Simulation summary

| Formula | Case | Functional | Remark | ΔEr (each adsorbed species calculated separately) [eV] |
|---|---|---|---|---|
| dissociation of adsorbed CH3C(O)2CHC(CH3)O into adsorbed acetylacetonate and adsorbed O on Mo(110) | acac: acetylacetonate | RPBE//rev-vdW-DF2 | not checked against measurements | -1.43 |